Computed values

Within DFT-PBEsol, the band of the Si-H stretch of SiH3 bonded to C (the lower in wavenumber of 2 such; 2 modes per cell) at the reacting site after the step SiH4(g) → SiH3* + H* (at the two atoms of one dimer (bare Si and bare C)) on (2×1) reconstruction of clean Si(001) (2.4 nm² cell) (remark: not checked against measurements; another conformer than in r2SCAN+rVV10; the product may have lower forms; rough, from few k-points) is found to have an IR intensity per cell summed over both in-plane directions of 380 km/mol.